DFT results

Sc6Mn2Sb (space group No. 71) was studied in r2SCAN, where its ħω_p equals 0.93 eV, its square root of the mean-square Fermi velocity equals 1.16 ×10⁵ m/s, its figure of merit ρ_0λ equals 70.6 ×10⁻¹⁶ Ω m², its minimum plasma energy ħω_p equals 0.81 eV, its maximum Drude plasma frequency equals 1.01 eV and its resistivity–mean free path product along the best axis equals 59.2 ×10⁻¹⁶ Ω m².
Ti3MoIn2 (space group No. 65) was studied in r2SCAN, where its ħω_p equals 1.64 eV, its square root of the mean-square Fermi velocity equals 2.34 ×10⁵ m/s, its figure of merit ρ_0λ equals 44.8 ×10⁻¹⁶ Ω m², its minimum plasma energy ħω_p equals 1.45 eV, its maximum Drude plasma frequency equals 1.83 eV and its resistivity–mean free path product along the best axis equals 36.8 ×10⁻¹⁶ Ω m².
Within r2SCAN, CrCo6Ga5 (space group Cmmm) is found to have a ħω_p of 2.98 eV, a square root of the mean-square Fermi velocity of 3.09 ×10⁵ m/s, a figure of merit ρ_0λ of 18.6 ×10⁻¹⁶ Ω m², a minimum plasma energy ħω_p of 1.94 eV, a maximum Drude plasma frequency of 3.86 eV and a resistivity–mean free path product along the best axis of 11.7 ×10⁻¹⁶ Ω m².
Within r2SCAN, Nb12IrIn3 (space group No. 47) is found to have a ħω_p of 2.62 eV, a square root of the mean-square Fermi velocity of 2.20 ×10⁵ m/s, a figure of merit ρ_0λ of 17.6 ×10⁻¹⁶ Ω m², a minimum plasma energy ħω_p of 2.17 eV, a maximum Drude plasma frequency of 3.11 eV and a resistivity–mean free path product along the best axis of 14.2 ×10⁻¹⁶ Ω m².
Within r2SCAN+rVV10, Cr4GeTe8 (space group F-43m) is found to have a ħω_p of 1.72 eV, a square root of the mean-square Fermi velocity of 3.43 ×10⁵ m/s, a figure of merit ρ_0λ of 67.6 ×10⁻¹⁶ Ω m² and a transport spin polarization of -48 %.
Within r2SCAN, Mo5MnRh6 (space group No. 65) is found to have a ħω_p of 4.66 eV, a square root of the mean-square Fermi velocity of 4.63 ×10⁵ m/s, a figure of merit ρ_0λ of 11.3 ×10⁻¹⁶ Ω m², a minimum plasma energy ħω_p of 4.35 eV, a maximum Drude plasma frequency of 5.21 eV and a resistivity–mean free path product along the best axis of 8.76 ×10⁻¹⁶ Ω m².
La4SnBiSe2 (space group P2/m) was studied in r2SCAN+rVV10, where its ħω_p equals 3.02 eV, its square root of the mean-square Fermi velocity equals 5.97 ×10⁵ m/s, its figure of merit ρ_0λ equals 32.3 ×10⁻¹⁶ Ω m², its minimum plasma energy ħω_p equals 2.98 eV, its maximum Drude plasma frequency equals 3.04 eV and its resistivity–mean free path product along the best axis equals 31.5 ×10⁻¹⁶ Ω m².
Within r2SCAN+rVV10, Y4C2Se (space group R-3m) is found to have a ħω_p of 2.36 eV, a square root of the mean-square Fermi velocity of 3.47 ×10⁵ m/s, a figure of merit ρ_0λ of 31.5 ×10⁻¹⁶ Ω m², a minimum plasma energy ħω_p of 0.80 eV, a maximum Drude plasma frequency of 2.83 eV and a resistivity–mean free path product along the best axis of 21.8 ×10⁻¹⁶ Ω m².